DFT results

Compound, Space group, Case, Functional, Result
Sr3HfZr2O9, "P4/mmm, No. 123", "uniaxial [001] strain of +2%, laterally clamped", rev-vdW-DF2, hole mass (harmonic mean over directions) 1.278 m_e
ordered W0.375Mo0.625N, "Pmm2, No. 25", Pmm2 atomic arrangement with 31% mixed pairs, AM05, density of states within about 0.4 eV of the Fermi level 0.382 states/eV per atom
HfZr2TiSi4, Pmm2, -, DFT-PBEsol, density of states within about 0.2 eV of the Fermi level 0.420 states/eV per atom
β-LAH, -, -, GW (G₀W₀@PBE), computed smallest direct gap 5.632 eV
InAlGaSb3, "Cm, No. 8", -, DFT-PBE, volume 32.2 Å³/atom
ordered CdS0.25Te0.75, "Pm, No. 6", -, MACE-MPA-0 (machine-learned potential), formation energy -0.39 eV/atom
InAl5Sb6, "P31m, No. 157", -, DFT-PBE, volume 31.1 Å³/atom
SnGeSb4Se8, "Cm, No. 8", biaxially strained by +1.5% in the (010) plane, PET-OMat-S (machine-learned potential), volume 30.2 Å³/atom